Calculated properties

Q: What does r²SCAN molecular dynamics give for the recoil ejection of F from the surface of initially bare Mo(100), then modified (added F: 1.3 per nm²) (kick along the outward normal to the F atom, which has 2 F-Mo bonds to the surface and is outermost, 0.79 nm² cell at 0 K, one trajectory after a recoil of 5.767 eV) (remark: the fragment may still share charge with the slab where its flight was stopped)?
A: The gain in potential energy (at 7.25 fs) is 0.98 eV, the gain in potential energy (at 15.54 fs) is 2.32 eV, the gain in potential energy (at 23.63 fs) is 3.19 eV, the gain in potential energy (at 35.03 fs) is 3.91 eV and the gain in potential energy (at 48.22 fs) is 4.28 eV.

Task: estimate the r²SCAN molecular dynamics result for the recoil ejection of SiCl(OH) from the surface of reconstructed a-SiO₂ surface with OH, further modified with 1.4 HCl per nm² (single trajectory, recoil energy 17.84 eV, whole SiCl(OH) group kicked along the outward surface normal, 2 Si–O bonds to the surface, group's Si atom 2.65 Å below the topmost atom, 1.45 nm² cell, 0 K) (remark: may be off, as the trajectory didn't conserve energy well; a learned potential made the glass).
Answer: gain in potential energy (at 8.22 fs) 2.33 eV, gain in potential energy (at 16.79 fs) 5.17 eV, gain in potential energy (at 28.77 fs) 8.12 eV, gain in potential energy (at 43.65 fs) 10.65 eV, gain in potential energy (at 64.61 fs) 12.58 eV and gain in potential energy (at 108.78 fs) 12.79 eV

Q: What does r²SCAN molecular dynamics give for one impact of a neutral 50 eV Ar atom on free sheet of graphene (incident along the normal, on a line that passes 1.10 Å from C at the top and 1.11 Å from C at the top, slab at 0 K, depths below the host's highest atom, negative above it) (remark: one trajectory, not a mean)?
A: The gain in potential energy (at 396.9 fs) is 21.37 eV.

Q: What does r²SCAN molecular dynamics give for the recoil ejection of HfF5 from the surface of rearranged form of amorphous HfO2 with F, then modified (O replaced by 2 F: 5.0 per nm²) (outward-normal kick to the whole HfF₅ group incl. shared ligands, 2 Hf-F and 4 F-Hf bonds to the surface, Hf 1.82 Å below the highest atom, 1.19 nm² cell, 0 K, single trajectory at 7.741 eV recoil) (remark: may be off, as the trajectory didn't conserve energy well; a learned potential made the glass)?
A: The gain in potential energy (at 401.03 fs) is 5.36 eV, the gain in potential energy (at 458.03 fs) is 5.55 eV and the gain in potential energy (at 542.03 fs) is 5.75 eV.

Task: estimate the r²SCAN molecular dynamics result for one impact of a neutral 25 eV H atom on amorphous Al₂O₃ with fluorine, reconstructed (vertical incidence, aimed 0.1 Å from the highest Al, line passing 0.84 Å from an F at z = +1.3 Å and 0.10 Å from an Al at z = 0 (z up from the top), slab 0 K, depth below the host's top atom, negative above) (remark: one trajectory, not a mean; a learned potential made the glass).
Answer: gain in potential energy (at 5.6 fs) 21.27 eV, gain in potential energy (at 6.6 fs) 5.92 eV, gain in potential energy (at 8.6 fs) 0.33 eV, gain in potential energy (at 10.5 fs) 0.65 eV, gain in potential energy (at 11.5 fs) 0.86 eV and gain in potential energy (at 13.4 fs) 1.24 eV

Q: What does r²SCAN molecular dynamics give for one impact of a neutral 25 eV Ar atom on Si(100)(2×1)-Cl, one Cl per dimer atom, with F substituted for Cl at 3.4 nm⁻² (incident at 0° to the surface normal, trajectory 1.55 Å from F (height 1.5 Å above the top) and 1.89 Å from a top-level Si, 0 K slab, depth zero at the host's highest atom and increasing inward) (remark: one trajectory, not a mean)?
A: The gain in potential energy (at 1.2 fs) is -0.02 eV, the gain in potential energy (at 7.1 fs) is 0.05 eV, the gain in potential energy (at 13 fs) is 0.60 eV, the gain in potential energy (at 19 fs) is 2.51 eV, the gain in potential energy (at 25.2 fs) is 3.75 eV and the gain in potential energy (at 31.8 fs) is 2.36 eV.